First-principles data

| Crystal | System | Functional | Remark | Initial-state O 1s binding-energy shift (relative to its element's mean in the defect-free film) [eV] | Initial-state O 1s binding-energy shift (relative to the same atom without the defect) [eV] |
|---|---|---|---|---|---|
| a-InGaZnO₄ cooled at a rate of 270 × 10¹² K/s | O atom (bonded to 2 Ga and 1 Zn; 3.47 Å from the defect) at an O vacancy (charge 0; the missing O was bonded to 2 In, 1 Ga and 1 Zn; nearest metals Ga at 1.6 Å, In at 1.9 Å, Zn at 2.0 Å, In at 2.3 Å and In at 3.6 Å) | r2SCAN meta-GGA | not checked against measurements; a learned potential made the glass; with the core hole its sign may differ | 0.37 | 0.09 |